With HSE06, we obtain for triclinic C12H36AgBiI12N4(-111) (P-1, triclinic) (terminated by H (out of C2NH), with half a layer of C2H6I2, H, H, HI, C2N (out of C2NH) and C beneath, from the bulk band edges) an ionization potential of 5.64 eV.
Calculations on the (021) surface of C6H4AgN5 (P-1) (ending in H over AgCNH2, from the bulk band edges) with r2SCAN+rVV10 yield an electron affinity of 2.91 eV.
Calculations on vacancy-mediated cobalt self-diffusion in Nb7Co6 mu phase (path: the easiest) with r2SCAN on a learned potential's paths yield a migration barrier of 1.57 eV.
With r2SCAN with HSE06 band edges, we obtain for Dy substituting for Sn in thoreaulite (SnTa2O6) (in the growth that favours it most) (remark: further charges may be stable) a formation energy with Fermi level in mid gap of 1.03 eV.